First-principles data

[RPBE] Zn at the Σ11 (332)[1-10] symmetric tilt grain boundary in bcc Mo, one solute atom per 0.93 nm² (remark: only its sign in r2SCAN was checked against measurements): Rice-Wang change in the work of separation per solute atom (negative if embrittling) (solute at its most stable site on either fracture surface) = -0.93 eV
[DFT-PBEsol] N at the coincidence interface of Rh(111) with N-terminated wurtzite AlN(000-1), one solute atom per 0.75 nm², matched at 4:3 surface cells, rotated by 30°, AlN strained by -0.1% and -0.1% (remark: the same calculation in r2SCAN missed its lab check; an idealized interface, with no sites tried inside the AlN): Rice-Wang change in the work of separation per solute atom (negative if embrittling) (solute on the Rh fracture surface) = -1.93 eV
[DFT-PBEsol] chlorine on Ni sites in the NiAl(110) / Si-terminated 3C-SiC(111) coincidence interface, one solute atom per 1.16 nm², matched at 10:14 surface cells, rotated by 10.9°, SiC strained by 1.4% and -0.6% (remark: the same calculation in r2SCAN missed its lab check; an idealized interface, with no sites tried inside the SiC; includes a transfer of charge that parted faces wouldn't have): Rice-Wang change in the work of separation per solute atom (negative if embrittling) (solute on the SiC fracture surface) = -3.08 eV
[DFT-PBEsol] Rh (fcc) sigma-3 (112)[1-10] symmetric tilt grain boundary containing F, one solute atom per 0.71 nm² (remark: only its sign in r2SCAN was checked against measurements): Rice-Wang change in the work of separation per solute atom (negative if embrittling) (solute left where the cleavage finds it) = -1.71 eV
[RPBE] C at the Σ5 (210)[001] symmetric tilt grain boundary in bcc Nb, one solute atom per 0.98 nm² (remark: only its sign in r2SCAN was checked against measurements): Rice-Wang change in the work of separation per solute atom (negative if embrittling) (solute at its most stable site on either fracture surface) = 0.45 eV
[DFT-PBEsol] Cl substituting for Cu at the coincidence interface of Al-terminated θ-CuAl2(001) with Ti(0001), one solute atom per 1.08 nm², matched at 3:15 surface cells, rotated by 15°, Ti strained by 0.1% and -3.6% (remark: the same calculation in r2SCAN missed its lab check; an idealized interface, with no sites tried inside the Ti; the partner has distorted; the interface was relaxed in a higher electronic state; the conductor would break within itself first): Rice-Wang change in the work of separation per solute atom (negative if embrittling) (solute on the Ti fracture surface) = -2.08 eV
[DFT-r2SCAN] Ir (fcc) sigma-3 (111)[1-10] symmetric tilt grain boundary containing P, one solute atom per 0.77 nm² (remark: only its sign was checked against measurements): Rice-Wang change in the work of separation per solute atom (negative if embrittling) (solute left where the cleavage finds it) = -1.63 eV, change in the work of separation per area (solute left where the cleavage finds it) = -0.34 J/m²
[DFT-r2SCAN] Co segregant at the coincidence interface between Cu(111) and β-Si3N4(0001), one solute atom per 0.50 nm², matched at 9:1 surface cells, rotated by 0°, Si3N4 strained by -0.3% and -0.3% (remark: this method missed its lab check; an idealized interface, with no sites tried inside the Si3N4; the conductor would break within itself first; the fracture surfaces are metastable; includes a transfer of charge that parted faces wouldn't have): Rice-Wang change in the work of separation per solute atom (negative if embrittling) (solute on the Si3N4 fracture surface) = -0.01 eV, change in the work of separation per area (solute on the Si3N4 fracture surface) = 0.00 J/m²
[DFT-r2SCAN] Ag_Al at the Σ5 (310)[001] STGB of CsCl-type RuAl, one solute atom per 0.84 nm² (remark: not checked against measurements): Rice-Wang change in the work of separation per solute atom (negative if embrittling) (solute at its most stable site on either fracture surface) = -0.23 eV, change in the work of separation per area (solute at its most stable site on either fracture surface) = -0.04 J/m², free-surface segregation energy from a substitutional site in bulk RuAl (negative if bound) (solute at its most stable site on either fracture surface) = -1.91 eV
[RPBE] Si_Sc substitutional defect at the Al3Sc(111)/Ru(0001) coincidence-lattice interface, one solute atom per 0.87 nm², matched at 3:13 surface cells, rotated by 16.1°, Ru strained by 2.7% and 2.7% (remark: the same calculation in r2SCAN missed its lab check; an idealized interface, with no sites tried inside the Ru; the conductor would break within itself first): Rice-Wang change in the work of separation per solute atom (negative if embrittling) (solute on the Ru fracture surface) = 0.07 eV
[DFT-r2SCAN] Ta segregant at the Ti-terminated Ir(111)/TiN(111) coincidence interface, one solute atom per 1.02 nm², matched at 16:13 surface cells, rotated by 13.9°, TiN strained by 0.8% and 0.8% (remark: this method missed its lab check; an idealized interface, with no sites tried inside the TiN; the conductor would break within itself first): Rice-Wang change in the work of separation per solute atom (negative if embrittling) (solute on the Ir fracture surface) = -0.48 eV, change in the work of separation per area (solute on the Ir fracture surface) = -0.08 J/m²
[DFT-r2SCAN] interstitial O at the coincidence interface of B20 CoSi(001) with O-terminated α-quartz SiO2(0001), one solute atom per 1.54 nm², matched at 8:7 surface cells, rotated by 0°, SiO2 strained by 2.9% and 1.8% (remark: this method missed its lab check; an idealized interface, with no sites tried inside the SiO2; the partner has distorted; may not be fully relaxed; the host has moments that may be an artifact; the interface was relaxed in a higher electronic state; the conductor would break within itself first; the fracture surfaces are metastable; the bare oxygen-rich face may have a lower form): Rice-Wang change in the work of separation per solute atom (negative if embrittling) (solute on the CoSi fracture surface) = -0.48 eV, change in the work of separation per area (solute on the CoSi fracture surface) = -0.05 J/m²
[DFT-r2SCAN] P substituting for Si at the coincidence interface of Si-terminated CoSi2(111) with Ru(0001), one solute atom per 0.86 nm², matched at 7:13 surface cells, rotated by 5.2°, Ru strained by 2% and 2% (remark: this method missed its lab check; an idealized interface, with no sites tried inside the Ru; the conductor would break within itself first): Rice-Wang change in the work of separation per solute atom (negative if embrittling) (solute on the Ru fracture surface) = -0.51 eV, change in the work of separation per area (solute on the Ru fracture surface) = -0.10 J/m²
[DFT-PBEsol] Au segregant at the N-terminated Cu(111)/TiN(111) coincidence interface, one solute atom per 0.66 nm², matched at 4:3 surface cells, rotated by 30°, TiN strained by -2.4% and -2.4% (remark: the same calculation in r2SCAN missed its lab check; an idealized interface, with no sites tried inside the TiN): Rice-Wang change in the work of separation per solute atom (negative if embrittling) (solute on the TiN fracture surface) = 1.64 eV
[DFT-r2SCAN] B segregant at the coincidence interface between Ir(111) and β-Si3N4(0001), one solute atom per 1.60 nm², matched at 25:3 surface cells, rotated by 30°, Si3N4 strained by 3.2% and 3.2% (remark: this method missed its lab check; an idealized interface, with no sites tried inside the Si3N4; the fracture surfaces are metastable; may not be fully relaxed): Rice-Wang change in the work of separation per solute atom (negative if embrittling) (solute on the Ir fracture surface) = 1.28 eV, change in the work of separation per area (solute on the Ir fracture surface) = 0.13 J/m²
[r2SCAN+rVV10] interstitial C at the coincidence interface of B20 CoSi(001) with two sheets of graphene, one solute atom per 0.77 nm², matched at 4:15 surface cells, rotated by 15°, graphene strained by 0.8% and -3% (remark: the same calculation in r2SCAN missed its lab check; an idealized interface, with no sites tried inside the graphene; may not be fully relaxed; the host has moments that may be an artifact; the interface was relaxed in a higher electronic state): Rice-Wang change in the work of separation per solute atom (negative if embrittling) (solute on the graphene fracture surface) = 4.72 eV, change in the work of separation per area (solute on the graphene fracture surface) = 0.99 J/m²
[DFT-r2SCAN] Mg-doped Σ17(410)[001] symmetric tilt grain boundary in fcc Cu, one solute atom per 0.79 nm² (remark: only its sign was checked against measurements): Rice-Wang change in the work of separation per solute atom (negative if embrittling) (solute left where the cleavage finds it) = 0.18 eV, change in the work of separation per area (solute left where the cleavage finds it) = 0.04 J/m²
[DFT-PBEsol] K-doped Σ9 (221)[1-10] symmetric tilt grain boundary of fcc Au, one solute atom per 0.77 nm² (remark: only its sign in r2SCAN was checked against measurements): Rice-Wang change in the work of separation per solute atom (negative if embrittling) (solute left where the cleavage finds it) = -1.43 eV
[DFT-r2SCAN] interstitial N atom at the commensurate interface between the Si-terminated (111) surfaces of NiSi2 and 3C-SiC, one solute atom per 1.13 nm², matched at 9:13 surface cells, rotated by 13.9°, SiC strained by 2.9% and 2.9% (remark: this method missed its lab check; an idealized interface, with no sites tried inside the SiC; the conductor would break within itself first): Rice-Wang change in the work of separation per solute atom (negative if embrittling) (solute on the NiSi2 fracture surface) = 0.95 eV, change in the work of separation per area (solute on the NiSi2 fracture surface) = 0.13 J/m²
[RPBE] Ta substituting for Cu at the (101)[010] symmetric tilt grain boundary in θ-CuAl2, one solute atom per 0.92 nm² (remark: not checked against measurements; a lower structure of the clean boundary exists): Rice-Wang change in the work of separation per solute atom (negative if embrittling) (solute at its most stable site on either fracture surface) = -0.12 eV
[RPBE] Sn at the coincidence interface of Cu(111) with N-terminated WC-type TaN(0001), one solute atom per 0.66 nm², matched at 4:3 surface cells, rotated by 30°, TaN strained by -0.6% and -0.6% (remark: the same calculation in r2SCAN missed its lab check; an idealized interface, with no sites tried inside the TaN; the fracture surfaces are metastable): Rice-Wang change in the work of separation per solute atom (negative if embrittling) (solute on the TaN fracture surface) = -1.40 eV
[DFT-PBEsol] interstitial N atom at the commensurate interface between the Si-terminated (111) surfaces of CoSi2 and 3C-SiC, one solute atom per 1.10 nm², matched at 9:13 surface cells, rotated by 13.9°, SiC strained by 1.5% and 1.5% (remark: the same calculation in r2SCAN missed its lab check; an idealized interface, with no sites tried inside the SiC): Rice-Wang change in the work of separation per solute atom (negative if embrittling) (solute on the CoSi2 fracture surface) = 0.85 eV
[DFT-r2SCAN] Cl at the coincidence interface of Ir(111) with Si-terminated 3C-SiC(111), one solute atom per 0.77 nm², matched at 4:3 surface cells, rotated by 30°, SiC strained by 1.9% and 1.9% (remark: this method missed its lab check; an idealized interface, with no sites tried inside the SiC; the conductor would break within itself first): Rice-Wang change in the work of separation per solute atom (negative if embrittling) (solute on the Ir fracture surface) = -4.28 eV, change in the work of separation per area (solute on the Ir fracture surface) = -0.89 J/m²
[DFT-PBEsol] Sn at the coincidence interface of Al(111) with Al2-terminated α-Al2O3(0001), one solute atom per 0.83 nm², matched at 3:1 surface cells, rotated by 30°, Al2O3 strained by 2.8% and 2.8% (remark: the same calculation in r2SCAN missed its lab check; an idealized interface, with no sites tried inside the Al2O3; the interface's composition is only metastable; the fracture surfaces are metastable; the conductor would break within itself first): Rice-Wang change in the work of separation per solute atom (negative if embrittling) (solute on the Al fracture surface) = -0.62 eV